Formula  Symmetry  Case  Functional  Remark  Result
fcc tantalum  -  -  PBE  -  average DOS within approximately ±0.2 eV of the Fermi level 1.230 states/eV per atom; average band velocity magnitude at EF 5.502 10⁵ m/s; E − E_bcc 237.6 meV/atom
TaNbO4  P21/c  -  PBEsol  -  average DOS within approximately ±0.4 eV of the Fermi level 0.436 states/eV per atom
L10 PdZn  P4/mmm, No. 123  +2% uniaxial deformation along [100], cell otherwise fixed  PBEsol  -  average nearest-neighbor distance ⟨dNN⟩ 2.643 angstrom; minimum first-shell distance around Pd 2.643 angstrom; first-shell Pd bond distance (max.) 2.923 angstrom
ordered Ge0.5Si0.5O2  C2, No. 5  [001] axis strained uniaxially by +3%  r²SCAN  doubtful  direction-averaged hole mass mh (harmonic mean) 3.071 m0